Calculated properties

Formula, Space group, Case, Functional, Remark, Result
reaction MoCp2Cl* → MoCp2* + Cl* on Mo(110), -, -, rev-vdW-DF2, "this method missed its lab check; an adsorbate's ring lies on the surface, and has nearly left its metal", "ETS − EIS, with the adsorbed reactant as initial state 0.12 eV"
monoclinic hafnium dioxide, -, "nitrogen–nitrogen defect pair (N_O–N_O), O sites with 3 Hf ligands, mean bond length 2.08 Å, and 3 Hf ligands, mean bond length 2.08 Å, net spin moment 1 μB when the charge is +3 and 2 μB when it is +2, metastable geometry at charge +3", DD-r2SCAN, it has rearranged away from the named sites; the spin is unsure; such values missed their lab check, FWHM at 0 K of the luminescence from electron capture by a centre of charge +3 0.59 eV
gaseous SiF3(iPr-amd), -, "name: (N,N'-diisopropylacetamidinato)trifluorosilane", G0W0@ωB97X-D3(BJ)//ωB97X-D3(BJ), -, "negative of the energy of occupied level 1 relative to vacuum, counted from the highest, degenerate levels grouped 8.9 eV; negative of the energy of occupied level 2 relative to vacuum, counted from the highest, degenerate levels grouped 11.2 eV; negative of the energy of occupied level 3 relative to vacuum, counted from the highest, degenerate levels grouped 12.0 eV; negative of the energy of occupied level 4 relative to vacuum, counted from the highest, degenerate levels grouped 12.0 eV; negative of the energy of occupied level 5 relative to vacuum, counted from the highest, degenerate levels grouped 12.7 eV; negative of the energy of occupied level 6 relative to vacuum, counted from the highest, degenerate levels grouped 12.8 eV"
bixbyite indium sesquioxide, -, "gallium–vacancy defect pair (Ga_In–V_In), In sites with 6 O ligands, mean bond length 2.19 Å, and 6 O ligands, mean bond length 2.19 Å, net spin moment 1 μB when the charge is -2 and 0 μB when it is -3, metastable geometry at charge -3", DD-r2SCAN, "one charge is never the lowest (negative U); such barriers missed their lab check, and real ones can be far lower", "classical electron capture barrier at charge -2 from the configuration coordinate diagram 0.07 eV; Marcus-theory energy barrier to electron capture, initial charge -2 0.06 eV"
α-quartz SiO2(0001) (9.7 geminal Si–OH per nm²) modified with HCl at 4.2 nm⁻², -, "recoil ejection of Cl from the surface, kick along the outward normal to the Cl atom, which has no covalent bonds to the surface and lies 1.03 Å below the highest atom, 1.44 nm² cell at 0 K", r2SCAN molecular dynamics, "not checked against measurements; it's an ion on the surface but leaves neutral, so this includes moving an electron; may be off, as the trajectory didn't conserve energy well; from the kinematics of one elastic head-on hit from behind, so not a sputtering threshold", minimum He ion energy needed to transfer the threshold recoil energy 5.60 eV; minimum Ne ion energy needed to transfer the threshold recoil energy 2.21 eV; minimum Ar ion energy needed to transfer the threshold recoil energy 2.05 eV; minimum Kr ion energy needed to transfer the threshold recoil energy 2.45 eV; minimum Xe ion energy needed to transfer the threshold recoil energy 3.05 eV; knock-on threshold (incident electron energy) 32.0 keV
alpha-aluminium oxide, "R-3c, no. 167", "rhodium-on-aluminum substitution (Rh_Al), charge -1, spin 1/2, about C1 symmetry, nucleus: O with 4 Al at 1.81 to 2.01 Å, 4.27 Å from the atom with the most spin", HSE06, -, ¹⁷O A-tensor eigenvalue of smallest magnitude -3.50 MHz; ¹⁷O A-tensor eigenvalue of intermediate magnitude -3.60 MHz; largest-magnitude principal value of the ¹⁷O hyperfine tensor -5.43 MHz; core-polarization contribution to the ¹⁷O isotropic hyperfine coupling constant 0.35 MHz
hexagonal lanthanum(III) oxide, -, "copper-on-lanthanum substitution (Cu_La), charge +1, spin 1/2, about C1 symmetry, nucleus: La with 7 O at 2.29 to 2.70 Å, 2.68 Å from the atom with the most spin", HSE06, "a lower, rearranged state exists; the isotropic part lacks core polarization", isotropic part of the ¹³⁹La hyperfine tensor -10.9 MHz; axial component T of the ¹³⁹La A-tensor (A∥ = a_iso + 2T) 27.4 MHz
InGaZnO4 (indium gallium zinc oxide), "P2/m, no. 10", "gallium–vacancy defect pair (Ga_Zn–V_In), cation-ordered structure, In site coordinated by 6 O, average distance 2.19 Å, total magnetic moment 1 μB for q = +1 and 2 μB for q = 0, metastable configuration for q = +1", DD-r2SCAN, "may be a broken-symmetry spin state; one charge is never the lowest (negative U); the same atoms are lower as another defect; the carrier's state changes on the way, so the curve is extrapolated; from an extrapolated curve; such barriers missed their lab check, and real ones can be far lower", classical electron capture barrier at charge +1 from the configuration coordinate diagram 0.38 eV
beta-Si3N4, P63/m, "interstitial C, charge -2, no free-carrier scattering, 1e20 defects/cm³, averaged over directions", HSE06 (partly with r2SCAN force constants) + T-matrix and Boltzmann transport, the same calculation in r2SCAN missed its lab check on dopants that give free carriers; the defect's scattering is probably a little low; this method makes the pure crystal's conductivity far too high, "lattice thermal conductivity (T = 300 K, boundary mean free path Λb = 20 nm) 17.5 W/mK; lattice thermal conductivity (T = 300 K, boundary mean free path Λb = 100 nm) 33.1 W/mK; lattice thermal conductivity (T = 300 K, boundary mean free path Λb = 1000 nm) 55.6 W/mK"
NbB2 (niobium diboride), "P6/mmm, no. 191", "migration of the fluorine interstitial, direction of maximum diffusivity, which lies in the (001) plane", r2SCAN + harmonic transition-state theory, "not checked against measurements; the real crystal is probably full of vacancies, unlike this ideal one; most of the impurity would be trapped at vacancies, so a measured diffusivity would be lower", common logarithm of the diffusion constant in m² s⁻¹ at 100 °C -12.5; common logarithm of the diffusion constant in m² s⁻¹ at 400 °C -10.0; common logarithm of the diffusion constant in m² s⁻¹ at 800 °C -8.9; activation energy for diffusion from the Arrhenius slope at 400 °C 0.42 eV; log₁₀[D₀/(m² s⁻¹)] at 400 °C -6.9
reaction Mo(Cp)* + H* → Mo* + CpH* on Mo/N-terminated β-Mo2N(001), -, -, harmonic transition-state theory on optB88-vdW//rev-vdW-DF2, "the same calculation in rev-vdW-DF2 missed its lab check on barriers; only an estimate, as no saddle converged", base-10 logarithm of the per-site reverse rate constant in s⁻¹ at 300 °C and unit coverages 6.4
4H-carborundum, -, "silver-on-silicon substitution (Ag_Si), 4H, Si(h) site, charge state -1, 2 unpaired electrons, free-carrier scattering neglected, defect concentration 1×10²⁰ cm⁻³, directionally averaged", HSE06 (partly with r2SCAN force constants) + T-matrix and Boltzmann transport, "the same calculation in r2SCAN missed its lab check on dopants that give free carriers; the defect's scattering is probably a little low; leaves out scattering by the defect's spin or reorientation; may not be converged in the phonon mesh; rough, as its electronic state depends on the k-points; the force constants are rough", kL (T = 200 K) 171 W/mK; kL (T = 400 K) 95.2 W/mK; kL (T = 600 K) 71.3 W/mK
"zinc-blende-type AlN alloyed with Mg and Ge at cation fractions of 16.7% and 16.7%, respectively", -, "unstressed, disorder represented by a single Al32Mg8Ge8N48 quasirandom cell", r2SCAN+rVV10, not checked against measurements, energy relative to the wurtzite phase 21.3 meV per formula unit
anatase TiO2(101) without adsorbates, -, "ligand transfer O* + MoF6 → O-MoF5* + F*, which hands F to a top Ti atom (originally bonded to 5 O), A = 1.55 nm² per surface cell", r2SCAN+rVV10, -, "fluorine-titanium distance in the transition-state geometry, for the bond that forms 2.26 angstrom; molybdenum-oxygen distance in the transition-state geometry, for the bond that forms 2.91 angstrom; r(Mo-F) at the TS, bond broken 1.91 angstrom; lower bound on the imaginary-mode wavenumber of the transition state 51 cm^-1"
reaction TiCpCl3* → Ti(cyclo[CCHCHCHCH])Cl3* + H* on Al-terminated Al3Ti(110) precovered with 2.9 CH3CH(CH2)CH3 per nm², -, lateral cell area: 1.4 nm², rev-vdW-DF2, "this method missed its lab check on clean surfaces' barriers; the program warned about an electronic state; the layer rearranges into a higher form than its reference, and a lower one may exist; the search may have missed a lower arrangement of the layer", "ETS − EIS, with the adsorbed reactant as initial state 1.12 eV"
Si/W(100) (single adatom), -, -, transition-state theory on r2SCAN+rVV10, "this method missed its lab check on barriers; the slab's magnetism may be an artefact; the prefactor is assumed, and may be tenfold off", single-path rate of place exchange between adatom and surface atom at 25 °C 5.9e-29 s⁻¹; single-path rate of place exchange between adatom and surface atom at 100 °C 1.1e-20 s⁻¹; single-path rate of place exchange between adatom and surface atom at 250 °C 3.1e-11 s⁻¹; single-path rate of place exchange between adatom and surface atom at 400 °C 5.4e-06 s⁻¹
aqueous equilibrium [Hg(C2O4)(H2O)3] + C2O4²⁻ ⇌ [Hg(C2O4)2(H2O)2]²⁻ + H2O, -, "ligand, in any protonation state: oxalate", r2SCAN-D4/SMD//B3LYP-D4 with no outer waters, the same calculation in ωB97M-V/SMD missed its lab check; the method's mean absolute error on like measurements is 10.1 log units, base-10 logarithm of the binding constant K at 25 °C 10.6
a Ga dangling bond (backed by three N) near the interface of Al2SiO5 on GaN(0001), -, "0.9 Å into the GaN from interface 1, the Ga face, (0001), of GaN against Al2SiO5, total charge 0, reaction: among the atoms of Ga• + H2, a step that breaks H-H and forms Ga-H", HSE06 + transition-state theory with a kT/h prefactor, one path at one site in one model; a more direct path may be much lower; not checked against measurements, log₁₀ of the forward reaction rate (s⁻¹) including zero-point energy at 125 °C 7.4; log₁₀ of the forward reaction rate (s⁻¹) including zero-point energy at 400 °C 9.9
amorphous ternary oxide containing gallium and zinc in a mole ratio of 2 to 1, -, "Ga atom (bonded to 4 O; 3.79 Å from the defect) at an O vacancy (charge +2; the missing O was bonded to 2 Ga and 1 Zn; nearest metals Ga at 2.0 Å, Ga at 2.4 Å, Zn at 2.9 Å, Ga at 3.0 Å and Zn at 3.7 Å)", HSE06 on r2SCAN geometries, such values missed their lab check; a learned potential made the glass; includes a lasting rearrangement of the glass, quadrupole interaction constant C_Q of the ⁷¹Ga nucleus -18.8 MHz
cubic gallium(III) arsenide, -, "carbon–vacancy defect pair (C_As–V_As), μ_tot(q = +1) = 1 μB, μ_tot(q = 0) = 0 μB", DD-r2SCAN + one-dimensional multiphonon theory with HSE06 coupling, "one charge is never the lowest (negative U); one vibration describes it poorly; from an extrapolated curve; such values missed their lab check badly, and real capture can be far faster", "direct multiphonon hole capture cross-section at 300 K, charge state 0 1.1e-17 cm²"
ZrSi2 (zirconium disilicide), "Cmcm, no. 63", "titanium diffusing by the vacancy mechanism, Zr-site substitution with a V_Zr partner, c < a < b setting", r2SCAN, this method missed its lab check, activation energy of diffusion at a fixed vacancy concentration 4.81 eV
atomic H adsorbed on Si-terminated CoSi2(111) precovered with 0.7 iPr-dad per nm², -, "1.49 nm² cell, iPr-dad: 1,4-diisopropyl-1,4-diazabutadiene", RPBE//rev-vdW-DF2, the same calculation in rev-vdW-DF2 missed its lab check on clean surfaces; the clean surface's cell may differ in width, ΔE_ads relative to the clean surface (positive = weaker adsorption) 0.04 eV
Ni solute at the Σ5(310)[001] STGB in fcc Al, -, 1 solute atom per 1.01 nm², PBEsol, only its sign in r2SCAN was checked against measurements; may depend on the cell's size, "change in Griffith work of interfacial separation per solute atom (Rice-Wang, negative if embrittling), solute at the energetically preferred site on either fracture surface 0.74 eV"
Ru(0001) with a (2×2) O adlayer at quarter-monolayer coverage in hcp hollows, -, "band of the antisymmetric C-H stretch of CH3 bonded to O (2 modes per cell) at the reacting site after the step MeOH → OMe* + H* (MeOH dissociates at a bond to H), A_cell = 1.0 nm²", rev-vdW-DF2, not checked against measurements; the product may have lower forms, infrared band strength per cell for out-of-plane polarisation 0.1 km/mol
amorphous ternary oxide containing indium and gallium in a mole ratio of 1 to 5, -, "O atom (bonded to 1 In and 2 Ga; 2.59 Å from the defect) at an O vacancy holding two H (charge 0; as two H on metals; the missing O was bonded to 1 In and 2 Ga; nearest metals Ga at 1.6 Å, Ga at 2.1 Å, In at 2.4 Å, Ga at 3.2 Å and Ga at 3.6 Å)", HSE06 on r2SCAN geometries, such values missed their lab check; a learned potential made the glass, ¹⁷O C_Q 4.52 MHz
the gas-phase protolysis RhH(CO)4 + PH3 → Rh(PH2)(CO)4 + H2, -, -, r2SCAN-D4 on a saddle from the learned potential OrbMol-v2, not checked against measurements; DFT didn't confirm this saddle, electronic energy change from the separated reactants to the transition structure on the singlet potential energy surface 289.6 kJ mol⁻¹
Si(100)-(2×1) surface with every surface dimer terminated by one Br per atom, -, "etch step (*Si)2SiBr2 → the surface without it + SiBr2(g) (SiBr2 leaving; once the site has reacted with 1 Br2), A = 1.18 nm² per surface cell", transition-state theory on r2SCAN+rVV10, this method missed its lab check on barriers; includes the strain of a crowded layer; one ligand starts as a bridge to another atom; other bonds change too, log10 k for crossing the barrier at 25 °C (k in s⁻¹) -5.3; log10 k for crossing the barrier at 250 °C (k in s⁻¹) 2.6; log10 k for crossing the barrier at 600 °C (k in s⁻¹) 6.8
"V_O+F near the SiO2/Si0.5Ge0.5(001) interface, with the Si0.5Ge0.5 strained to Si", -, 0.3 angstroms inside the Si0.5Ge0.5 from interface 1, HSE06, one site in one model; not checked against measurements, "binding energy of F relative to a free F atom (positive if bound), charge state 0 before and after binding 4.18 eV; Eb vs. free F atom (EF = EV of Si0.5Ge0.5, positive when bound) 4.68 eV; Eb vs. free F atom (EF = Ev + Eg/2 in Si0.5Ge0.5, > 0 if bound) 4.31 eV; E_bind(F) (isolated-atom reference, exothermic positive, EF = E_CBM of Si0.5Ge0.5) 4.54 eV"
"amorphous multicomponent oxide with In, Ga and Zn cations in a mole ratio of 5:1:6", -, "Zn atom (bonded to 4 O; 2.43 Å from the defect) at interstitial H (charge -1; as a hydroxyl; nearest metals Zn at 2.4 Å, Zn at 2.4 Å, In at 2.6 Å, In at 2.7 Å and Ga at 3.1 Å)", r2SCAN, "not checked against measurements; a learned potential made the glass; it may ionize in a larger cell; metals trap two of the electrons, and in HSE06 such forms are almost never as stable as charge +1; without the cell's charged background, about 0.2 eV higher per unit of positive charge; with the core hole its sign may differ", "ΔEB(Zn 1s, initial state) with respect to the pristine-film Zn average -0.22 eV; Zn 1s binding energy shift without final-state effects, relative to the same atom in the absence of the defect -0.34 eV"
sublimation Mn2(C9H20N3)2(hmds)2(s) → Mn2(C9H20N3)2(hmds)2(g) (C9H20N3 has SMILES CCN(CC)C(=[N-])N(CC)CC), -, 2 formula units per primitive cell of the P-1 molecular crystal, r2SCAN+rVV10//rev-vdW-DF2, "the same calculation in rev-vdW-DF2 missed its lab check on differences between like compounds; the crystal's bond lengths may be wrong, to judge by measurements", magnitude of the static lattice energy (vibrations neglected) 193.6 kJ mol⁻¹; ΔH_sub(298 K) estimated as ΔE_static − 2RT 188.7 kJ mol⁻¹
amorphous In-Ga-Zn oxide (In:Ga:Zn = 1:4:1), -, "In atom (bonded to 5 O; 2.42 Å from the defect) at interstitial H (charge -1; as a hydroxyl; nearest metals In at 2.4 Å, Ga at 2.5 Å, Ga at 2.7 Å, In at 2.8 Å and In at 2.8 Å)", LAK on r2SCAN geometries, "such values missed their lab check, which had only other elements; a learned potential made the glass; metals trap two of the electrons, and in HSE06 such forms are almost never as stable as charge +1; includes a lasting rearrangement of the glass", C_Q (e²qQ/h) of ¹¹⁵In 231 MHz
the aqueous cleavage of the In-N bond of In(OH)F(H2O)-NHIn(OH)2(H2O) (a cluster model of InN) by HF with H3O⁺, -, "3 further explicit waters, etchant at 1 mol/L, its parts already together, a path on which the metal first binds the new group", B3LYP-D4/C-PCM, "this method missed its lab check; the metal has fewer neighbors than in many solids, so may react far more easily than its film; the metal may hold too few waters; ωB97M-V's barriers on metals are below measured ones; forms with a further bridge, which can be much lower, were left out", Gibbs energy change at 25 °C on going from the structure at the foot of the ωB97M-V barrier to the one at its top 95.3 kJ mol⁻¹